- orthorhombic IrPtRuW in Pmm2, orthorhombic: r2SCAN density of states within about 0.2 eV of the Fermi level 0.801 states/eV per atom, mean Fermi velocity 3.501 10⁵ m/s